Computed values

The reaction O-H* + GaMe3 → O-GaMe2* + CH4 (GaMe3 = trimethylgallium) at a full inhibitor layer of (dimethylamino)trimethylsilane (bound by SiMe3(NMe2) + H* → SiC3H9* + C2H7N; 2.5 per nm²), less one molecule per cell, on amorphous HfO2 surface bearing 6.7 OH groups per nm² (1.19 nm² cell) was studied in rev-vdW-DF2//r²SCAN+rVV10 (remark: not checked against measurements; one patch of a glass that a learned potential made), where its transition-state energy referenced to the reactants at infinite separation equals -0.51 eV, its transition-state energy relative to the adsorbed state equals 0.32 eV, its ΔETS, inhibited minus uninhibited surface, each at its best site equals -0.08 eV, its ΔE, separated reactants → adsorbed products equals -2.29 eV and its overall reaction energy, separated reactants to separated products equals -2.07 eV. The reaction Ru(tmm)(CO)3 → Ru(tmm)(CO)2* + CO (Ru(tmm)(CO)3 = tricarbonyl(trimethylenemethane)ruthenium) at a full inhibitor layer of 1,3-diisopropylimidazol-2-ylidene (bound by IiPr + H* → C9H17N2*; 0.7 per nm²) on amorphous SiO2 surface bearing 4.1 OH groups per nm² (1.45 nm² cell) was studied in optB88-vdW//r²SCAN+rVV10 (remark: not checked against measurements; an unconfirmed saddle; one patch of a glass that a learned potential made; the slab has a lower form), where its transition-state energy referenced to the reactants at infinite separation equals 0.86 eV, its transition-state energy relative to the adsorbed state equals 1.73 eV and its ΔETS, inhibited minus uninhibited surface, each at its best site equals 0.15 eV.